Simulation summary

formula; system; theory; remark; binding energy Eb of the hafnium 4f7/2 level with respect to the vacuum level of the surface without adsorbates (calibrated to one measured line) [eV]
hydroxylated monoclinic HfO2(001), with 7.6 bridging OH per nm²; "surface Hf atom (bonded to 6 O, and to N of the adsorbate; 1.0 Å below the adsorbate-free surface's top heavy atom) beside reacted HfCp(NMe2)3 (turned into C11H24HfN3 (with H from the slab, on Hf and O)), coverage 0.95 per nm²"; PBEsol ΔSCF on r²SCAN+rVV10 geometries; "its lab check passed, but had no case like this; its calibration, in a metal, may not carry over; other products may be lower; less sure for a transition metal in a compound"; 21.17